When a defect pair of a strontium substitutional on hafnium and a tungsten substitutional on hafnium in baddeleyite-type HfO2 (charge -1, spin 1/2, about C1 symmetry, nucleus: Sr with 7 O at 2.28 to 2.46 Å, part of the defect, 3.32 Å from the atom with the most spin) is calculated with HSE06 (remark: the isotropic part lacks core polarization), the isotropic hyperfine interaction constant A_iso for ⁸⁷Sr is -1.88 MHz and the dipolar hyperfine coupling constant T of ⁸⁷Sr (A∥ = a_iso + 2T) is -0.24 MHz.